a bilayer of GaSe-type In2SeTe (Se-In-In-Te from the bottom) on GaSe-type In2SeTe (Te-In-In-Se from the bottom) with its upper layer shifted 7/12 of the cell's long diagonal from AbbA AccA stacking (sites lettered from the bottom, anions in capitals, AbbA BaaB is at 1/3) was studied in r2SCAN+rVV10 (remark: not checked against measurements), where its total energy relative to AbbA BaaB stacking equals 11.92 meV per unit cell and its vertical separation between the closest atomic planes of neighboring layers equals 3.096 Å.

Within rev-vdW-DF2, a bilayer of GaSe-type GaInTe2 (Te-In-Ga-Te from the bottom) on GaSe-type GaInTe2 (Te-Ga-In-Te from the bottom) in AbbA CbbC stacking (stacking listed bottom to top, anions in uppercase) (remark: not checked against measurements; sensitive to the choice of valence shells) is found to have a total energy relative to AbbA BaaB stacking of -2.82 meV per unit cell and a vertical separation between the closest atomic planes of neighboring layers of 3.245 Å.